Calculated properties

r2SCAN fit to orders predicts that Ba3MgMn6Cu2As6Te2 (space group Imm2) (transition: Curie) has a mean-field Curie temperature by the fit to orders of 1160 K, a Curie-Weiss temperature by the fit to orders of -2097 K and a magnon bandwidth by the fit to orders of 175 meV.
r²SCAN predicts that Li2Mn2GaTe5 (space group Cc) has a volume of 30.6 Å³/atom.